First-principles data

formula, system, functional, remark, result
180° wall with an (010) wall plane in the polar o-phase (Pca2_1) of ZrO2, "with the tetragonal pattern reversed and the polar layers in register, which is locally Pbca, strained across the polar axis by 0% along a and -1.5% along b", r2SCAN+rVV10, not checked against measurements, "σDW -40.9 mJ/m²; barrier per unit wall area for the whole wall to advance one step, oxygen through the cation plane 162.3 mJ/m²; field that removes the barrier for the whole wall to move at 0 K (with oxygen crossing the cation plane) 11 MV/cm; wall polarization change ΔP, with oxygen crossing the cation layer 130.5 μC cm⁻²; expansion across the domain wall -4 pm"
the 180° domain wall on (11-20) in wurtzite GaN, "the armchair inversion boundary, at -3% biaxial strain across the polar axis", r2SCAN+rVV10, not checked against measurements, "σDW 476.5 mJ/m²; ΔE‡ for a one-step displacement of the whole domain wall, per wall area 407.4 mJ/m²; activationless field for motion of the whole domain wall at 0 K 32 MV/cm; ΔP across the domain wall 294.6 μC cm⁻²"
180° wall with an (100) wall plane in the polar o-phase (Pca2_1) of Hf0.5Zr0.5O2, "with the tetragonal pattern kept and the polar layers in register, cations ordered in planes that alternate along c, at +1% biaxial strain across the polar axis", PBEsol, not checked against measurements, "σDW 199.4 mJ/m²; rigid-wall hopping barrier for one step, O staying in its cation tetrahedron 114.7 mJ/m²; polarization change across the domain wall, O staying in its cation tetrahedron 101.8 μC cm⁻²"
180° wall with an (100) wall plane in the polar o-phase (Pca2_1) of HfO2, with the tetragonal pattern kept and the polar layers in register, HSE06 on r2SCAN+rVV10 geometries, not checked against measurements, "σDW 218.3 mJ/m²; rigid-wall hopping barrier for one step, O staying in its cation tetrahedron 119.6 mJ/m²"
(21-30)-plane 180° domain wall of wz-AlN, "array of kinks spaced 2.5 cells apart on an IDB*, wall moves as the kinks move, +3% equibiaxial strain in the (0001) plane", LDA on r2SCAN+rVV10 geometries, not checked against measurements, "σDW 254.9 mJ/m²; ΔE‡ for a one-step displacement of the whole domain wall, per wall area 134.9 mJ/m²"
the 180° domain wall on (31-40) in wurtzite SiC, "an IDB* with a kink every 3½ cells, whose step moves those kinks, at +4% biaxial strain across the polar axis", r2SCAN+rVV10, not checked against measurements, "σDW 430.2 mJ/m²; ΔE‡ for a one-step displacement of the whole domain wall, per wall area 239.6 mJ/m²; activationless field for motion of the whole domain wall at 0 K 33 MV/cm; ΔP across the domain wall 353.5 μC cm⁻²"
(31-40)-plane 180° domain wall of wz-ZnS, "array of kinks spaced 3.5 cells apart on an IDB*, wall moves as the kinks move, -4% equibiaxial strain in the (0001) plane", LDA on r2SCAN+rVV10 geometries, not checked against measurements, "σDW 265.3 mJ/m²; ΔE‡ for a one-step displacement of the whole domain wall, per wall area 100.0 mJ/m²"
(101) boundary between two Pca21 Hf0.75Zr0.25O2 domains whose polarizations differ by 90° and meet head to tail, "a twin that exchanges a and c, by the operation (c,-b,a), cations ordered with one Zr in each 12-atom cell", LDA on r2SCAN+rVV10 geometries, not checked against measurements, "σDW 620 mJ/m²; rigid-wall hopping barrier for one step, O staying in its cation tetrahedron 77.2 mJ/m²"